formula & space group & method & remark & result \\
\hline
Hf3TiO8 & I-42m & r2SCAN & signs depend on the cell's orientation & ions' part of the Pockels coefficient (r41) -1.40 pm/V; ions' part of the Pockels coefficient (r63) 0.39 pm/V \\
Ag3PS4 & P-43n & r2SCAN & signs depend on the cell's orientation & ions' part of the Pockels coefficient (r41) -2.21 pm/V \\
orthorhombic phosphorus dioxide fluoride & No. 19 & r²SCAN and r²SCAN+rVV10 & signs depend on the cell's orientation & ions' part of the Pockels coefficient (r41) 0.41 pm/V; ions' part of the Pockels coefficient (r63) 0.40 pm/V; ions' part of the Pockels coefficient (r52) 0.35 pm/V \\
tetragonal Cu2ZnHfS4 & No. 121 & r2SCAN & signs depend on the cell's orientation & ions' part of the Pockels coefficient (r41) -1.17 pm/V; ions' part of the Pockels coefficient (r63) -0.38 pm/V \\
tetragonal hexalithium disilicate & No. 113 & r2SCAN & signs depend on the cell's orientation & ions' part of the Pockels coefficient (r41) -0.16 pm/V; ions' part of the Pockels coefficient (r63) -0.13 pm/V \\
NH4LiBeF4 & Pna21 & r2SCAN & signs depend on the cell's orientation & ions' part of the Pockels coefficient (r42) 1.56 pm/V; ions' part of the Pockels coefficient (r23) 0.75 pm/V; ions' part of the Pockels coefficient (r13) -0.58 pm/V; ions' part of the Pockels coefficient (r33) 0.01 pm/V; ions' part of the Pockels coefficient (r51) 0.00 pm/V \\
tetragonal MgInGaSe4 & No. 82 & r²SCAN and r²SCAN+rVV10 & signs depend on the cell's orientation & ions' part of the Pockels coefficient (r63) -0.53 pm/V; ions' part of the Pockels coefficient (r41) -0.04 pm/V; ions' part of the Pockels coefficient (r13) -0.02 pm/V; ions' part of the Pockels coefficient (r51) -0.07 pm/V \\
monoclinic GeSiON2 & No. 8 & r2SCAN & signs depend on the cell's orientation & ions' part of the Pockels coefficient (r13) 0.69 pm/V; ions' part of the Pockels coefficient (r33) -0.01 pm/V; ions' part of the Pockels coefficient (r51) 0.21 pm/V; ions' part of the Pockels coefficient (r11) 0.00 pm/V; ions' part of the Pockels coefficient (r23) -0.10 pm/V; ions' part of the Pockels coefficient (r42) -0.04 pm/V \\
hexagonal cadmium hydroxide chloride & No. 186 & r²SCAN and r²SCAN+rVV10 & signs depend on the cell's orientation & ions' part of the Pockels coefficient (r33) -4.39 pm/V; ions' part of the Pockels coefficient (r51) 0.54 pm/V; ions' part of the Pockels coefficient (r13) -0.22 pm/V \\
wurtzite carborundum & - & r2SCAN & signs depend on the cell's orientation & ions' part of the Pockels coefficient (r33) 0.82 pm/V; ions' part of the Pockels coefficient (r51) -0.24 pm/V; ions' part of the Pockels coefficient (r13) -0.41 pm/V \\
Ti2Ru3Sb2 & R3m & r2SCAN & signs depend on the cell's orientation & ions' part of the Pockels coefficient (r33) -0.86 pm/V; ions' part of the Pockels coefficient (r51) 0.63 pm/V; ions' part of the Pockels coefficient (r13) 0.24 pm/V; ions' part of the Pockels coefficient (r22) 0.33 pm/V \\
wurtz-stannite Cu2HgSiS4 & - & r2SCAN & signs depend on the cell's orientation & ions' part of the Pockels coefficient (r33) 1.66 pm/V; ions' part of the Pockels coefficient (r51) -1.75 pm/V; ions' part of the Pockels coefficient (r13) -0.95 pm/V; ions' part of the Pockels coefficient (r23) -1.54 pm/V; ions' part of the Pockels coefficient (r42) -1.25 pm/V \\
hexagonal mercury monoxide & - & r²SCAN and r²SCAN+rVV10 & signs depend on the cell's orientation & ions' part of the Pockels coefficient (r11) 1.32 pm/V; ions' part of the Pockels coefficient (r41) -0.89 pm/V \\
tetragonal Na4SnSe4 & No. 114 & r²SCAN and r²SCAN+rVV10 & signs depend on the cell's orientation & ions' part of the Pockels coefficient (r41) -0.20 pm/V; ions' part of the Pockels coefficient (r63) 0.29 pm/V \\
orthorhombic Sr2MgSb2 & No. 36 & r²SCAN and r²SCAN+rVV10 & signs depend on the cell's orientation & ions' part of the Pockels coefficient (r23) 1.16 pm/V; ions' part of the Pockels coefficient (r42) 0.48 pm/V; ions' part of the Pockels coefficient (r51) -0.13 pm/V; ions' part of the Pockels coefficient (r33) -0.61 pm/V; ions' part of the Pockels coefficient (r13) 0.62 pm/V \\
orthorhombic Mg2GaPN4 & No. 31 & r2SCAN & signs depend on the cell's orientation & ions' part of the Pockels coefficient (r13) 0.67 pm/V; ions' part of the Pockels coefficient (r33) -0.89 pm/V; ions' part of the Pockels coefficient (r51) 0.46 pm/V; ions' part of the Pockels coefficient (r23) 0.61 pm/V; ions' part of the Pockels coefficient (r42) 0.38 pm/V \\
LuTa7O19 & P-6c2 & r2SCAN & signs depend on the cell's orientation & ions' part of the Pockels coefficient (r22) -0.23 pm/V \\
rhombohedral Sn3W(PO4)6 & No. 146 & r2SCAN & signs depend on the cell's orientation & ions' part of the Pockels coefficient (r33) 0.45 pm/V; ions' part of the Pockels coefficient (r13) -0.77 pm/V; ions' part of the Pockels coefficient (r22) -0.33 pm/V; ions' part of the Pockels coefficient (r11) 0.13 pm/V; ions' part of the Pockels coefficient (r51) 0.20 pm/V; ions' part of the Pockels coefficient (r41) -0.08 pm/V \\
CdZnTe2 & P-4m2 & r²SCAN and r²SCAN+rVV10 & signs depend on the cell's orientation & ions' part of the Pockels coefficient (r51) 0.58 pm/V; ions' part of the Pockels coefficient (r13) 0.28 pm/V \\
orthorhombic K3WO(SH)S3 & No. 31 & r²SCAN and r²SCAN+rVV10 & signs depend on the cell's orientation & ions' part of the Pockels coefficient (r13) -0.81 pm/V; ions' part of the Pockels coefficient (r51) -0.08 pm/V; ions' part of the Pockels coefficient (r42) 0.74 pm/V; ions' part of the Pockels coefficient (r23) -1.12 pm/V; ions' part of the Pockels coefficient (r33) 0.34 pm/V \\
tetragonal YBiV2O8 & No. 119 & r2SCAN & signs depend on the cell's orientation & ions' part of the Pockels coefficient (r13) 5.44 pm/V; ions' part of the Pockels coefficient (r51) 1.30 pm/V \\
Li8N2Te & I41md & r2SCAN & signs depend on the cell's orientation & ions' part of the Pockels coefficient (r13) 0.32 pm/V; ions' part of the Pockels coefficient (r33) 0.40 pm/V; ions' part of the Pockels coefficient (r51) -0.05 pm/V \\
hexagonal LaTeF & No. 187 & r2SCAN & signs depend on the cell's orientation & ions' part of the Pockels coefficient (r22) -2.88 pm/V \\
MgTe & R3m & r²SCAN and r²SCAN+rVV10 & signs depend on the cell's orientation & ions' part of the Pockels coefficient (r33) 0.71 pm/V; ions' part of the Pockels coefficient (r51) -0.22 pm/V; ions' part of the Pockels coefficient (r13) -0.25 pm/V; ions' part of the Pockels coefficient (r22) 0.11 pm/V \\
orthorhombic Ba2YInS5 & No. 36 & r²SCAN and r²SCAN+rVV10 & signs depend on the cell's orientation & ions' part of the Pockels coefficient (r13) 0.43 pm/V; ions' part of the Pockels coefficient (r51) 0.35 pm/V; ions' part of the Pockels coefficient (r23) -0.63 pm/V; ions' part of the Pockels coefficient (r42) -0.45 pm/V; ions' part of the Pockels coefficient (r33) 0.05 pm/V \\
monoclinic digallium trisulfide & - & r2SCAN & signs depend on the cell's orientation & ions' part of the Pockels coefficient (r33) -1.59 pm/V; ions' part of the Pockels coefficient (r23) 1.38 pm/V; ions' part of the Pockels coefficient (r21) -0.39 pm/V; ions' part of the Pockels coefficient (r62) -0.40 pm/V; ions' part of the Pockels coefficient (r11) 0.16 pm/V; ions' part of the Pockels coefficient (r42) 0.63 pm/V \\
B2CS & I-42d & r2SCAN & signs depend on the cell's orientation & ions' part of the Pockels coefficient (r63) -0.66 pm/V; ions' part of the Pockels coefficient (r41) -0.61 pm/V \\
rhombohedral Ag3WO3F3 & No. 146 & r2SCAN & signs depend on the cell's orientation & ions' part of the Pockels coefficient (r33) 5.62 pm/V; ions' part of the Pockels coefficient (r51) -2.45 pm/V; ions' part of the Pockels coefficient (r22) 1.64 pm/V; ions' part of the Pockels coefficient (r13) 2.41 pm/V; ions' part of the Pockels coefficient (r11) -0.08 pm/V; ions' part of the Pockels coefficient (r41) 0.63 pm/V \\
orthorhombic HgCd2SeS2 & No. 36 & r²SCAN and r²SCAN+rVV10 & signs depend on the cell's orientation & ions' part of the Pockels coefficient (r33) 5.23 pm/V; ions' part of the Pockels coefficient (r23) -2.28 pm/V; ions' part of the Pockels coefficient (r42) -1.54 pm/V; ions' part of the Pockels coefficient (r13) -1.08 pm/V; ions' part of the Pockels coefficient (r51) -1.10 pm/V \\
Li2SnTeO6 & Pnn2 & r2SCAN & signs depend on the cell's orientation & ions' part of the Pockels coefficient (r13) 0.49 pm/V; ions' part of the Pockels coefficient (r51) 0.50 pm/V; ions' part of the Pockels coefficient (r42) -0.14 pm/V; ions' part of the Pockels coefficient (r23) 0.04 pm/V; ions' part of the Pockels coefficient (r33) 0.09 pm/V \\
orthorhombic magnesium tin nitride & No. 33 & r2SCAN & signs depend on the cell's orientation & ions' part of the Pockels coefficient (r33) 1.84 pm/V; ions' part of the Pockels coefficient (r23) -0.86 pm/V; ions' part of the Pockels coefficient (r42) -0.59 pm/V; ions' part of the Pockels coefficient (r13) -0.79 pm/V; ions' part of the Pockels coefficient (r51) -0.62 pm/V \\
LaTaN3 & Cm & r2SCAN & signs depend on the cell's orientation & ions' part of the Pockels coefficient (r11) 7.24 pm/V; ions' part of the Pockels coefficient (r21) 6.18 pm/V; ions' part of the Pockels coefficient (r31) 5.18 pm/V; ions' part of the Pockels coefficient (r62) 3.84 pm/V; ions' part of the Pockels coefficient (r53) 1.23 pm/V; ions' part of the Pockels coefficient (r51) 0.12 pm/V \\